DFT results

## chlorinated (-111) surface of monoclinic HfO$_2$ with terminal and bridging Cl coverages of 2.3 and 6.9 nm⁻², respectively, reaction Ru(tmm)(CO)3 → Ru(tmm)(CO)2* + CO (Ru(tmm)(CO)3 = tricarbonyl(trimethylenemethane)ruthenium), 1.31 nm² supercell
r2SCAN+rVV10 results
remark: not checked against measurements; includes the strain of a crowded layer
reaction energy with the products still adsorbed, referenced to the separated reactants: 0.97 eV
ΔE$_{rxn}$ (separated reactants → separated products): 1.17 eV
by-product desorption energy: 0.20 eV